DFT results

Formula, Space group, Case, Method, Result
(0 1 0) orthorhombic K₂CuNbS₄ surface, Fddd, "top layer 2 S, then K₂CuNb, from the bulk band edges", r2SCAN+rVV10, electron affinity 3.32 eV
(3 1 1̄) monoclinic Y₂Rh₂In₃ surface, C2/m, "top layer Rh, then Y", r²SCAN, surface energy 1.03 J/m2